First-principles data

At the r2SCAN on r2SCAN+rVV10 geometries level, a surface Ir atom (bonded to 9 Ir, and to Si of the adsorbate; 0.1 Å above the adsorbate-free surface's top heavy atom) beside reacted SiMe2Cl2 (split into C2H6ClSi (on Ir) and Cl (on Ir)) on bare Ir(111) (coverage 0.98 per nm²) (remark: other products may be lower) shows a ground-state partial charge on Ir from Bader analysis of -0.63 e and a Bader charge of Ir with the core hole (hole charge included) of -0.73 e.